We ran LAK on r²SCAN geometries on a Zn atom (bonded to 4 O at 1.92 to 2.05 Å) in amorphous In-Ga-Zn oxide (In:Ga:Zn = 1:3:6) (defect-free, quenched sample 5) (remark: such values missed their lab check; a learned potential made the glass) and found that its quadrupole coupling C_Q of ⁶⁷Zn is 28.4 MHz.

When a Zn atom (bonded to 5 O; to 4 O without the defect; 2.90 Å from the defect) at interstitial H (charge -1; as a hydroxyl; nearest metals In at 2.6 Å, Zn at 2.7 Å, In at 2.7 Å, Zn at 2.9 Å and Zn at 2.9 Å) in amorphous InZnO_x (In/Zn = 1/3) is calculated with r2SCAN meta-GGA (remark: such values missed their lab check; a learned potential made the glass; it may ionize in a larger cell; metals trap two of the electrons, and in HSE06 such forms are almost never as stable as charge +1; includes a lasting rearrangement of the glass; the sign means little, as η is near 1), the quadrupole coupling C_Q of ⁶⁷Zn is 27.1 MHz and the field-gradient asymmetry η is 0.97.

When a Zn atom (bonded to 4 O at 1.89 to 2.09 Å) in amorphous GaZnO_x (Ga/Zn = 1/2) (defect-free, melt-quenched sample 5) is calculated with LAK on r²SCAN geometries (remark: such values missed their lab check; a learned potential made the glass), the quadrupole coupling C_Q of ⁶⁷Zn is 25.2 MHz.

We ran r2SCAN meta-GGA on a Zn atom (bonded to 4 O; 2.62 Å from the defect) at interstitial H (charge +1; as a hydroxyl; nearest metals Zn at 2.4 Å, Zn at 2.4 Å, Zn at 2.6 Å, Zn at 2.6 Å and In at 2.7 Å) in amorphous InZnO_x (In/Zn = 1/5) (remark: such values missed their lab check; a learned potential made the glass) and found that its quadrupole coupling C_Q of ⁶⁷Zn is 16.8 MHz and its field-gradient asymmetry η is 0.55.

We ran r2SCAN meta-GGA on a Zn atom (bonded to 3 O and 1 H; to 4 O without the defect; 1.92 Å from the defect) at an O vacancy holding one H (charge +1; as H on metal; the missing O was bonded to 1 Ga and 2 Zn; nearest metals Ga at 1.7 Å, Zn at 1.9 Å, Zn at 2.1 Å, Ga at 3.2 Å and Zn at 3.2 Å) in amorphous Ga-Zn oxide (Ga:Zn = 1:5) (remark: such values missed their lab check; a learned potential made the glass) and found that its quadrupole coupling C_Q of ⁶⁷Zn is 33.9 MHz and its field-gradient asymmetry η is 0.16.

When a Zn atom (neighbours O at 1.92, 1.93 and 1.94 Å; H at 1.64 Å; nearest metal In at 2.92 Å; 1.64 Å from the defect) at an O vacancy holding one H (charge +1; as H on metal; the missing O was bonded to 2 In and 1 Zn; nearest metals Zn at 1.8 Å, In at 2.0 Å, In at 2.3 Å, In at 3.2 Å and Zn at 3.5 Å) in amorphous InZnO_x (In/Zn = 1/2) is calculated with HSE06 on r²SCAN geometries (remark: such values missed their lab check; a learned potential made the glass; the sign means little, as η is near 1), the quadrupole coupling C_Q of ⁶⁷Zn is -10.1 MHz and the field-gradient asymmetry η is 0.99.

When a Zn atom (bonded to 4 O at 1.95 to 2.07 Å) in amorphous In-Ga-Zn oxide (In:Ga:Zn = 2:1:3) (defect-free, quenched sample 3) is calculated with r²SCAN with semicore states (remark: such values missed their lab check; a learned potential made the glass), the quadrupole coupling C_Q of ⁶⁷Zn is 25.5 MHz.

When a Zn atom (bonded to 4 O; 2.60 Å from the defect) at interstitial H (charge +1; as a hydroxyl; nearest metals Ga at 2.4 Å, Zn at 2.6 Å, Zn at 2.9 Å, Ga at 3.2 Å and Zn at 3.2 Å) in amorphous GaZnO_x (Ga/Zn = 1/1) is calculated with HSE06 on r²SCAN geometries (remark: such values missed their lab check; a learned potential made the glass; includes a lasting rearrangement of the glass), the quadrupole coupling C_Q of ⁶⁷Zn is 31.1 MHz.

We ran r2SCAN meta-GGA on a Zn atom (bonded to 4 O; 3.77 Å from the defect) at interstitial H (charge +1; as a hydroxyl; nearest metals Zn at 2.5 Å, In at 2.7 Å, Zn at 3.0 Å, Zn at 3.1 Å and Ga at 3.4 Å) in low-density amorphous structure of InGaZnO4 at 5.24 grams per cubic centimetre (remark: such values missed their lab check; a learned potential made the glass; includes a lasting rearrangement of the glass) and found that its quadrupole coupling C_Q of ⁶⁷Zn is -18.0 MHz and its field-gradient asymmetry η is 0.61.

We ran r²SCAN with semicore states on a Zn atom (bonded to 4 O at 1.87 to 2.03 Å) in amorphous In-Ga-Zn oxide (In:Ga:Zn = 3:2:1) (defect-free, quenched sample 5) (remark: such values missed their lab check; a learned potential made the glass) and found that its quadrupole coupling C_Q of ⁶⁷Zn is 22.1 MHz.

When a Zn atom (bonded to 3 O; to 4 O without the defect; 2.38 Å from the defect) at an O vacancy (charge 0; the missing O was bonded to 2 Ga and 1 Zn; nearest metals Ga at 1.5 Å, Ga at 1.6 Å, Zn at 2.4 Å, Zn at 3.1 Å and Ga at 3.2 Å) in amorphous GaZnO_x (Ga/Zn = 2/1) is calculated with HSE06 on r²SCAN geometries (remark: such values missed their lab check; a learned potential made the glass), the quadrupole coupling C_Q of ⁶⁷Zn is 56.5 MHz.